First-principles data

At the RS-DDH+SOC level, C3 Lu1 Y3 (space group Cc, #9) shows a calculated band gap of 0.89 eV.
According to HSE06 hybrid DFT, Li1 Na1 O4 W1 (space group I-4, #82) has a calculated band gap of 6.62 eV.
At the HSE06 hybrid DFT level, Al2 S1 Te1 (space group P4/mmm, #123) shows a calculated band gap of 0.00 eV.
At the GW (G0W0 from r2SCAN) level, Ca2 Hf1 O6 Ti1 (space group P4/mcc, #124) shows a calculated band gap of 4.83 eV.
According to GW (G0W0 from PBEsol), Al1 Mg2 N4 Sb1 (space group Pmn2$_{1}$, #31) has a calculated band gap of 3.22 eV.
At the PBEsol+DMFT level, Hf2Mn2N (space group Cmmm) shows a calculated band gap of 0.00 eV.
At the HSE06 hybrid DFT level, AlB2-type ZrB$_{2}$ (under uniaxial strain of -2% in the [0001] direction) shows a calculated band gap of 0.00 eV.
At the HSE06+D3 level, C$_{4}$H$_{9}$AsO$_{4}$S (space group Pc, #7) shows a calculated band gap of 5.32 eV.
According to r2SCAN+rVV10, Pd1 Se3 Si1 (space group C2/m, #12) (under uniaxial strain of -2% in the [100] direction) has a calculated band gap of 1.08 eV.
At the HSE06 hybrid DFT level, KRhGeS4 (space group Imma) shows a calculated band gap of 1.15 eV.
According to r2SCAN meta-GGA, C4 N5 Te3 (space group P-1, #2) has a calculated band gap of 0.00 eV.
According to HSEsol, Ag1 S1 Sc1 Se1 (space group R3m, #160) has a calculated band gap of 2.04 eV.
According to PBEsol+DMFT, Ge1 Ti2 (space group I4/mcm, #140) has a calculated band gap of 0.00 eV.
At the HSE06 hybrid DFT level, Ba2 Na2 O2 S4 U1 (space group P-1, #2) (under uniaxial strain of +1.2% in the [001] direction) shows a calculated band gap of 2.68 eV.
According to HSE06 hybrid DFT, Cd2 Hg4 S3 Se3 (space group P3m1, #156) has a calculated band gap of 0.41 eV.
At the GW (G0W0 from HSE06) level, CrAlF6 (space group R-3) shows a calculated band gap of 8.78 eV.
According to PBEsol0, C20H17ClN2O4 (space group P1) (at 2 GPa) has a calculated band gap of 4.84 eV.
At the TASK level, Al3 In2 Sb7 Sc2 (space group Cm, #8) shows a calculated band gap of 0.00 eV.
According to HSE03, Hf3 S5 Se3 Sn1 (space group P3m1, #156) has a calculated band gap of 1.02 eV.
According to PBEsol+DMFT, Fe5 Sn1 (space group P-3m1, #164) has a calculated band gap of 0.00 eV.
According to HSE06+D3, Sc4S4TeSe (space group C2/m) has a calculated band gap of 2.11 eV.
According to optB88-vdW, Cl6 Ir1 Mg1 Rb1 (space group P312, #149) has a calculated band gap of 2.31 eV.
At the r2SCAN meta-GGA level, Bi5 In1 Sr2 (space group Cmmm, #65) (+4.5% shear, axes [100] and [010]) shows a calculated band gap of 0.00 eV.
At the HSEsol level, Ca2 Ge1 Se4 (space group Cmmm, #65) (keeping the Ca$_{2}$SnSe$_{4}$ lattice) shows a calculated band gap of 0.43 eV.